DFT results

ZrMnNi₄ (F4̄3m, no. 216) | DFT-r2SCAN | largest atom-resolved magnetic moment 3.98 Bohr magnetons | saturation magnetisation μ_0M_s 0.78 T | magnitude of the spin polarization at the Fermi level 44 % | energetic preference for ferromagnetism over the lowest-lying alternative ordering 80 meV per magnetic atom